| formula | space group | theory | bulk elastic modulus [GPa] | measured |
|---|---|---|---|---|
| orthorhombic BaCu2O4 | #65 | r²SCAN+U | 69 | - |
| tetragonal ZnSb2 | #96 | r²SCAN+rVV10 | 45 | - |
| trigonal K3Sr2P | #164 | r²SCAN | 8 | - |
| tetragonal GaAlP2 | #115 | r²SCAN | 89 | - |
| La6YCd | Fm-3m | r²SCAN | 31 | - |
| triclinic Cs4KBaNi6O12 | #2 | r²SCAN+U | 55 | - |
| tetragonal BaGa2Te4 | #125 | r²SCAN+rVV10 | 26 | - |
| ZrO2 | Pbcn | r²SCAN | 142 | ZrO2 (phase not stated): bulk modulus 212 GPa |
| orthorhombic LiSc5Zr3N9 | #44 | r²SCAN | 215 | - |
| trigonal Ra2SiO4 | #164 | r²SCAN | 61 | - |
| monoclinic Na3NbO4 | #15 | r²SCAN+rVV10 | 83 | - |
| trigonal AgRh2Ir3Sb4Te8 | #147 | r²SCAN+rVV10 | 111 | - |
| hexagonal Ti4GeB2N2 | #187 | r²SCAN | 220 | - |
| Ba2BiHfO6 | Fm-3m | r²SCAN | 139 | - |
| monoclinic MgGa6Al5Nb3O24 | #8 | r²SCAN | 169 | - |
| BiCuTe2 | P3m1 | r²SCAN | 52 | - |
| LiMoOsIr | F-43m | r²SCAN+rVV10 | 268 | - |
| HgWS2 | R3m | r²SCAN+rVV10 | 51 | - |
| rhombohedral Ca3Y2Te3Se2 | #160 | r²SCAN | 53 | - |
| VMoMn2Si2 | P-62m | r²SCAN | 165 | - |
| Mn2GaAlSi2 | P4mm | r²SCAN | 186 | - |
| FeCo3Ga4 | Im-3m | GGA-PBEsol | 204 | - |
| trigonal InSiS3 | #162 | r²SCAN+rVV10 | 36 | - |
| tetragonal SrPb2O | #139 | r²SCAN+rVV10 | 57 | - |
| cubic Y2H3F | #224 | r²SCAN | 93 | - |
| tetragonal HgCd3Se4 | #115 | r²SCAN+rVV10 | 54 | - |
| tetragonal Mn2RhO6 | #136 | r²SCAN+U | 252 | - |
| orthorhombic PdSn | #62 | r²SCAN | 108 | - |
| Ca2IrNbO6 | P21/c | r²SCAN | 191 | - |
| tetragonal Nb2CN | #141 | r²SCAN | 305 | - |
| orthorhombic Hf2IrAl3 | #40 | r²SCAN | 162 | - |
| rhombohedral Lu5Zr2TiN8 | #166 | r²SCAN | 217 | - |